Simulation summary

* Cl-adsorbed InP(110) (θ = 5.4 Cl/nm², initially adsorbate-free surface), 1.47 nm² surface cell: r2SCAN+rVV10 (remark: a rebuilt layer, which a real surface needn't reach; from a provisional projection) average Cl–In ICOHP of added Cl bonded to 2 In -3.55 eV, mean chlorine–indium bond order (ICOBI) for added chlorine bound to 2 In 0.52